* MnCuP in Pnma: HSE06 HSE06 band gap 0.50 eV